Cu3GeN [Pm-3m, #221]; r2SCAN meta-GGA; electronic density of states near the Fermi level (within about 0.2 eV) 0.441 states/eV per atom